We ran HSE03 on Y2AgSn (space group Amm2) (remark: without LO-TO splitting) and found that its highest phonon wavenumber at q = 0 (without LO–TO splitting) is 171 cm^-1.
We ran r2SCAN meta-GGA on ordered PbS0.2Se0.6Te0.2 (space group I4mm, #107) (-1.5% uniaxial strain along [001]) (remark: without LO-TO splitting) and found that its highest phonon wavenumber at q = 0 (without LO–TO splitting) is 198 cm^-1.
When ordered In0.6Ga0.4As0.8Sb0.2 (space group R3m, #160) (at 3 GPa) is calculated with r2SCAN meta-GGA (remark: without LO-TO splitting), the highest phonon wavenumber at q = 0 (without LO–TO splitting) is 263 cm^-1.
We ran r2SCAN meta-GGA on Lu2O2Te (space group P-3m1, #164) (on the lattice of Lu2O2Se) (remark: without LO-TO splitting) and found that its highest phonon wavenumber at q = 0 (without LO–TO splitting) is 530 cm^-1.